TiN [Fm-3m], in biaxial tension in (110), equal strains in the plane, free along its normal; DFT (r2SCAN) (remark: run without spin, though a magnetic state lies lower at the highest stress; past the first instability in r2SCAN); bond distance r_Ti–N (bond with the largest elongation, ε_biaxial = 10%) 2.327 Å; bond distance r_Ti–N (bond with the largest elongation, ε_biaxial = 12%) 2.370 Å; bond distance r_Ti–N (bond with the largest elongation, ε_biaxial = 14%) 2.412 Å; bond distance r_Ti–N (bond with the largest elongation, ε_biaxial = 16%) 2.454 Å; bond distance r_Ti–N (bond with the largest elongation, ε_biaxial = 18%) 2.497 Å; bond distance r_Ti–N (bond with the largest elongation, ε_biaxial = 20%) 2.539 Å